Calculated properties

1. diamond-cubic germanium (#227), vacancy next to a substitutional carbon impurity, spin state with total moment 0 μB for defect charge 0 and 1 μB for defect charge -1: HISS (remark: the spin is unsure; may be a broken-symmetry spin state) generalized coordinate change ΔQ, charge states 0/-1 3.62 amu^½ Å, largest atomic displacement between the 0 and -1 charge states 0.32 Å
2. tetragonal (P42/nmc) phase of Hf0.5Zr0.5O2 doped with Mg on 3.12% of cation sites, with 1.56% of the O sites vacant for charge compensation, ε_xx = ε_yy = -1% referred to the polar phase's (001) plane, this phase's own lowest-energy orientation, one SQS realization, Zr16Hf15MgO63: DFT (PBEsol) (remark: not checked against measurements) orientationally averaged ε_∞ 5.31
3. NMe3 adsorbed on bare TiN(100), intact molecule, surface coverage 0.86 nm^-2: r2SCAN+rVV10 net Bader charge of the adsorbate -0.02 e, adsorption-induced work function change -0.57 eV
4. rearranged form of α-cristobalite SiO2(101) with NH2, recoil ejection of NH2 from the surface, surface-normal impulse toward the vacuum on all of NH2, linked to the slab by 1 N–Si bond, its N located 0.89 Å below the uppermost atom, 1.63 nm² cell at 0 K: r2SCAN meta-GGA N–Si distance (bond to the surface, before recoil) 1.70 Å, mean N-H bond length within the group (before the kick) 1.02 Å, Q_Bader(group) before recoil -0.76 e, net Bader charge of the kicked nitrogen atom prior to recoil -1.68 e, mean partial charge from Bader analysis on the silicon attached to it before momentum transfer 3.20 e
5. HCl adsorbed on amorphous HfO2 with 6.7 F per nm², coverage 0.84 per nm², reacted: split into Cl (on Hf) and H (on O), 1 Cl-H bond opened: ωB97M-V//r2SCAN+rVV10 (remark: not checked against measurements; one small patch, and a learned potential made the glass; the surface is metastable, as it has a lower form; other products may be lower) E_ads for reactive adsorption from the gas phase (negative if exothermic) -1.41 eV
6. non-crystalline InGaZnO4 formed by cooling at 270 kelvin per picosecond, 11 O atoms (those within 4 Å of the defect) at an O vacancy (charge +2; the missing O was bonded to 1 In, 1 Ga and 2 Zn; nearest metals Zn at 1.6 Å, In at 2.3 Å, Zn at 2.3 Å, Ga at 2.7 Å and In at 3.4 Å): r2SCAN meta-GGA (remark: not checked against measurements; a learned potential made the glass; without the cell's charged background, about 0.2 eV higher per unit of positive charge) average initial-state O 1s core-level binding energy shift relative to the same atoms in the defect-free structure 0.05 eV
7. cubic boron nitride, zinc replacing boron, chemical potentials referenced to the elemental phases: rev-vdW-DF2 with HSE06 band edges (remark: not converged with the cell's size; not checked against measurements) defect formation energy at mid-gap 5.91 eV, thermodynamically stable charge state at E_F = E_VBM + E_g/2 -1 e
8. the reaction AlClI3* → AlClI2* + I* on Al-terminated γ-TiAl(110): harmonic transition-state theory on optB88-vdW//rev-vdW-DF2 (remark: the same calculation in rev-vdW-DF2 missed its lab check on barriers; a bond is so stretched that an adsorbate may be little more than its pieces; only an estimate, as no saddle converged) log10(k_1/s⁻¹), forward step, T = 200 °C 12.1, log10(k_1/s⁻¹), forward step, T = 300 °C 12.2, log10(k_1/s⁻¹), forward step, T = 400 °C 12.2
9. diamond cubic silicon, substitutional iron impurity, charge +1, spin 3/2, about Cs symmetry, nucleus: Si with 4 Si at 2.32 to 2.36 Å, 3.95 Å from the atom with the most spin, mean of 2 alike: r2SCAN on HSE06 geometries (remark: not fully relaxed; another electronic state than HSE06's; may be spin-contaminated; sensitive to the k-mesh; the isotropic part lacks core polarization) isotropic ²⁹Si hyperfine parameter A_iso -6.79 MHz, A_dip(²⁹Si) (A∥ = A_iso + 2A_dip) -1.59 MHz
10. α-MoO3(010)-supported W_6 cluster (bare support), most stable configuration found, no reaction with the surface: HSE06+D3(BJ)//r2SCAN+rVV10 (remark: the same calculation in r2SCAN+rVV10 missed its lab check; an atom lies within the surface; includes the cost of raising sunken adatoms to the surface; rests on an intact structure that is metastable against reacting with the surface; the program warned about an electronic state) energy released per atom when isolated adatoms aggregate into the cluster (positive if exothermic) -0.74 eV
11. aqueous cleavage of the Si-O bond of Si(CH3)2(OSi(CH3)3)-OSi(CH3)3 by acid hydrolysis with H3O⁺, 3 more waters included explicitly, 1 mol dm⁻³ etchant, proceeds directly with no adduct: ωB97M-V/SMD//B3LYP-D4 (remark: this method missed its lab check; the change with temperature is unreliable; the vibrations don't confirm a saddle; probably too high, as the hydronium must stay beside the bond) overall free-energy barrier ΔG‡ (80 °C, largest climb from the reactants or any earlier minimum) 98.4 kJ mol⁻¹, log10 of the pseudo-first-order Eyring rate constant per bond in s⁻¹ at 80 °C and 1 mol/L etchant -1.7, overall free-energy barrier ΔG‡ (160 °C, largest climb from the reactants or any earlier minimum) 114.0 kJ mol⁻¹, log10 of the pseudo-first-order Eyring rate constant per bond in s⁻¹ at 160 °C and 1 mol/L etchant -0.8
12. gas-phase DEA reaction SnCl2Br2 + e⁻ → SnCl2Br⁻ + Br: PBE0-D3(BJ)//ωB97X-D3(BJ) (remark: not checked against measurements) reaction threshold energy from thermochemistry at 0 K -1.01 eV